r2SCAN + spin-orbit coupling gives BiPtSbO6 (#163) an undoped thermopower S at 900 K with relaxation time inversely proportional to the DOS of -568 uV/K.

r2SCAN + spin-orbit coupling predicts that antiperovskite Dy$_3$AlC (remark: The undoped crystal's own electrons and holes change the coefficient by 10 μV/K or more up to 10²⁰ per cm³ at 300 K, up to 10²¹ at 600 K and up to 10²¹ at 900 K, and the second set's often at heavier doping and lower temperature too. Those values, of which some even have their sign reversed, hang on the overlap, and on giving electrons and holes the same relaxation time. r2SCAN can close a real gap. In the DFT code and without spin-orbit coupling, HSE06 gives these bands no gap) has an undoped thermopower S at 300 K with relaxation time inversely proportional to the DOS of -16 uV/K, an undoped thermopower S at 600 K with relaxation time inversely proportional to the DOS of -25 uV/K and an undoped thermopower S at 900 K with relaxation time inversely proportional to the DOS of -45 uV/K.